Simulation summary

formula; symmetry; system; theory; remark; result
Na3Li12MgTiV15O48; P1; NSP calculation; r²SCAN; -; formation energy -2.56 eV/atom
In3AlN4; I-42m; -; the study of doping limits (r2SCAN+rVV10, against HSE06's band edges); -; "p-type Fermi-level pinning energy above the valence-band maximum 0.38 eV; n-type doping limit (E_CBM − EF) -2.37 eV"
Na2Sr3(O2)4; C2/c; -; HSE; -; mean atomic volume 14.4 Å³ per atom
CdGa2P4H4; I-4; -; HSE; -; "calculated minimum direct band gap 2.96 eV; ρ_calc 3.21 g cm⁻³; energy above the lowest-energy combination of other phases 10 meV/atom"
Lu5MgAl5SiO18; P-1; -; r²SCAN; -; net magnetization 0.00 μB/atom
Sc2V5O8; Immm; -; HSE; -; mean atomic volume 10.7 Å³ per atom
NaSc36As32Te8; R-3m; -; r2SCAN+rVV10; -; formation energy -1.53 eV/atom
Ag7MgAl7RuF32; P1; -; r²SCAN; the magnetic order is undecided; "highest magnetic moment on any atom 2.81 μ_B; saturation magnetization 0.08 T; E(lowest non-FM order) − E(FM) 0.0 meV per magnetic atom"